DFT results

Formula & Symmetry & Theory & Theoretical band gap [eV] \\
\hline
BiMnO4 & I41/amd & DFT-HSE06 & 0.7 \\
SrCa3Au & Cm & DFT-r2SCAN & 0.0 \\
Ba2Sr4N3I3 & P-3m1 & r2SCAN+rVV10 & 1.2 \\
gold(I) iodide & P4_2/ncm & DFT-HSE06 & 2.2 \\